harmonic transition-state theory on RPBE//rev-vdW-DF2 gives the elementary step N2H4* ⟶ NH2NH* + H* on a Rh(211) surface precovered with hexafluoroacetylacetonate at 1.7 nm⁻² (1.78 nm² cell, hfac: hexafluoroacetylacetonate) (remark: the layer rearranges into a higher form than its reference, and a lower one may exist; the layer has a lower arrangement that the search missed; the barrier may be too high, as the path starts above the reactants' lowest state; the search may have missed a lower arrangement of the layer) a base-10 logarithm of the forward reaction rate constant in s⁻¹ at 200 °C of 2.9, a base-10 logarithm of the forward reaction rate constant in s⁻¹ at 300 °C of 4.8, a base-10 logarithm of the forward reaction rate constant in s⁻¹ at 400 °C of 6.1 and a base-10 logarithm of the per-site reverse rate constant in s⁻¹ at 300 °C and unit coverages of 4.5.
harmonic transition-state theory on rev-vdW-DF2 gives the reaction Ru(cymene)(chd)* → Ru(cyclo[CH2CHCHCHCHCH])(cymene)* + H* on Ru(10-15) precovered with 5.9 NH per nm² (1.69 nm² cell, chd: 1,3-cyclohexadiene, cymene: p-cymene) (remark: this method missed its lab check on clean surfaces' barriers; the layer rearranges into a higher form than its reference, and a lower one may exist; an adsorbate's ring lies on the surface, and has nearly left its metal; an adsorbed state may be short-lived; the search may have missed a lower arrangement of the layer; may be too fast, as any rise to the separated fragments isn't counted) a base-10 logarithm of the forward reaction rate constant in s⁻¹ at 200 °C of 11.3, a base-10 logarithm of the forward reaction rate constant in s⁻¹ at 300 °C of 11.6 and a base-10 logarithm of the forward reaction rate constant in s⁻¹ at 400 °C of 11.9.
harmonic transition-state theory on r2SCAN+rVV10//rev-vdW-DF2 predicts that the reaction Ir(hfac)(CO)2* → Ir(CO)2* + hfac* on Ir(211) precovered with 7.7 O per nm² (1.82 nm² cell, hfac: hexafluoroacetylacetonate) (remark: the same calculation in rev-vdW-DF2 missed its lab check on clean surfaces' barriers; may be too fast, as any rise to the separated fragments isn't counted) has a base-10 logarithm of the forward reaction rate constant in s⁻¹ at 200 °C of 3.0, a base-10 logarithm of the forward reaction rate constant in s⁻¹ at 300 °C of 4.9, a base-10 logarithm of the forward reaction rate constant in s⁻¹ at 400 °C of 6.2 and a base-10 logarithm of the reaction probability per incident gas molecule at 300 °C, if not blocked by the layer of 0.0.
harmonic transition-state theory on optB88-vdW//rev-vdW-DF2 gives the reaction cyclo[CCCHCHCH]* → CCHCHCHC* on Mo(110) precovered with 10.7 O per nm² (periodic surface cell of 1.12 square nanometres) (remark: the same calculation in rev-vdW-DF2 missed its lab check on clean surfaces' barriers; the layer has a lower arrangement that the search missed) a base-10 logarithm of the forward reaction rate constant in s⁻¹ at 200 °C of 5.9, a base-10 logarithm of the forward reaction rate constant in s⁻¹ at 300 °C of 7.1 and a base-10 logarithm of the forward reaction rate constant in s⁻¹ at 400 °C of 8.0.